- amorphous mixed oxide of indium, gallium and zinc in the atomic proportions 1:3:2, Zn atom (bonded to 4 O; 3.99 Å from the defect) at an O vacancy holding one H (charge +1; as H on metal; the missing O was bonded to 3 Ga; nearest metals Ga at 1.7 Å, Ga at 1.9 Å, Ga at 2.0 Å, Zn at 3.5 Å and Zn at 3.5 Å): r2SCAN (remark: such values missed their lab check; a learned potential made the glass) C_Q(⁶⁷Zn) -13.9 MHz, electric-field-gradient (EFG) asymmetry η 0.42
- amorphous mixed oxide of indium, gallium and zinc in the atomic proportions 2:1:2, Zn atom (neighbours O at 1.92, 1.94 and 1.96 Å; H at 1.72 Å; nearest metal Zn at 2.87 Å; 1.72 Å from the defect) at an O vacancy holding one H (charge +1; as H on metal; the missing O was bonded to 2 In and 2 Zn; nearest metals Zn at 1.8 Å, Zn at 1.9 Å, In at 2.2 Å, In at 2.6 Å and Ga at 3.4 Å): LAK on r2SCAN geometries (remark: such values missed their lab check; a learned potential made the glass) C_Q(⁶⁷Zn) 21.3 MHz, electric-field-gradient (EFG) asymmetry η 0.57
- amorphous InGaZnO4 of low density (5.53 g/cm³), Zn atom (bonded to 4 O; 2.48 Å from the defect) at an O vacancy holding one H (charge +1; as H on metal; the missing O was bonded to 1 Ga and 2 Zn; nearest metals Zn at 2.1 Å, Ga at 2.2 Å, Zn at 2.5 Å, Zn at 3.3 Å and Ga at 3.8 Å): HSE06 on r2SCAN geometries (remark: such values missed their lab check; a learned potential made the glass; includes a lasting rearrangement of the glass) C_Q(⁶⁷Zn) -27.5 MHz
- amorphous In-Ga-Zn oxide (In:Ga:Zn = 5:1:3), Zn atom (bonded to 4 O and 1 H; to 4 O without the defect; 1.87 Å from the defect) at interstitial H (charge -1; as H on metal; nearest metals In at 1.8 Å, Zn at 1.9 Å, In at 2.3 Å, Ga at 2.5 Å and Zn at 3.4 Å): r2SCAN (remark: such values missed their lab check; a learned potential made the glass; usually not the lowest form at this charge; the sign means little, as η is near 1) C_Q(⁶⁷Zn) -12.7 MHz, electric-field-gradient (EFG) asymmetry η 0.98